| formula | symmetry | case | functional | remark | result |
|---|---|---|---|---|---|
| diamond cubic silicon | Fd-3m | complex of Au on a lattice site and an interstitial H atom, charge 0, spin 1, about Cs symmetry, nucleus: Au with 1 H at 1.71 Å and 4 Si at 2.36 to 2.55 Å, part of the defect and with the most spin | r²SCAN on HSE06 geometries | the ground state is unsure | ∫(ρ↑ − ρ↓) dV over the atom's Voronoi cell 0.290 electrons |
| HfO2 | Pca21 | vacancy of Hf next to a vacancy of O, charge -3, spin 1/2, on the O site with 3 Hf at a mean 2.10 Å, about C1 symmetry, nucleus: Hf with 7 O at 2.04 to 2.27 Å, 3.52 Å from the atom with the most spin | HSE06 | the electron may be partly the host's own | ∫(ρ↑ − ρ↓) dV over the atom's Voronoi cell 0.010 electrons; integrated s spin density inside the atomic PAW sphere 0.001 electrons; integrated d spin density inside the atomic PAW sphere 0.008 electrons |
| Si2N2O (disilicon dinitride oxide) | Cmc2_1 | complex of an O antisite on the N site and a Si vacancy, charge 0, spin 1/2, about C1 symmetry, nucleus: Si with 1 O at 1.62 Å and 3 N at 1.70 to 1.89 Å, 3.08 Å from the atom with the most spin | HSE06 | - | ∫(ρ↑ − ρ↓) dV over the atom's Voronoi cell 0.018 electrons; integrated s spin density inside the atomic PAW sphere 0.003 electrons; p contribution to the site's PAW-sphere spin magnetisation 0.005 electrons; integrated d spin density inside the atomic PAW sphere 0.003 electrons |
| 4H-silicon carbide | - | complex of C-site P and a C vacancy, 4H polytype, charge 0, spin 1/2, on the hexagonal site of C and the quasi-cubic site of C, about Cs symmetry, nucleus: Si with 2 C at 1.95 Å, 1 P at 2.26 Å and 1 Si at 2.37 Å, 2.83 Å from the atom with the most spin | DD-PBE0 on HSE06 geometries | this charge is never the stable one | ∫(ρ↑ − ρ↓) dV over the atom's Voronoi cell 0.113 electrons |
| β-silicon nitride | P6_3/m | N-site C, charge 0, spin 1/2, on the N site with 3 Si at a mean 1.73 Å, about C3h symmetry, nucleus: Si with 3 N at 1.73 to 1.74 Å and 1 C at 1.81 Å, 1.81 Å from the atom with the most spin, mean of 3 alike | DD-PBE0 on HSE06 geometries | - | ∫(ρ↑ − ρ↓) dV over the atom's Voronoi cell 0.018 electrons |
| low quartz (silica) | - | complex of O-site N and Si-site P, charge -1, spin 1/2, about C1 symmetry, nucleus: P with 1 N at 1.56 Å and 3 O at 1.65 to 1.79 Å, part of the defect and with the most spin | DD-PBE0 on HSE06 geometries | this charge is never the stable one | ∫(ρ↑ − ρ↓) dV over the atom's Voronoi cell 0.499 electrons |
| m-zirconia | - | oxygen–zirconium divacancy, charge -3, spin 1/2, on the O site with 3 Zr at a mean 2.09 Å, about C1 symmetry, nucleus: Zr with 7 O at 2.06 to 2.28 Å, 3.39 Å from the atom with the most spin | HSE06 | - | ∫(ρ↑ − ρ↓) dV over the atom's Voronoi cell 0.011 electrons; integrated s spin density inside the atomic PAW sphere 0.003 electrons; integrated d spin density inside the atomic PAW sphere 0.009 electrons |